Computed values

HSE06@PBE run on AgTaO3 (silver tantalate) (#167) finished: calculated energy gap = 3.76 eV
PBE run on BiNbSe4, sheet finished: calculated energy gap = 0.00 eV
r2SCAN run on BaZnAsF (#129), under uniaxial strain of -0.8% in the [100] direction finished: calculated energy gap = 0.59 eV
r2SCAN+D3(BJ) run on CsKTeCl6 (#216), ε_biax = +4.5% in the (111) plane, all other strains zero finished: calculated energy gap = 3.01 eV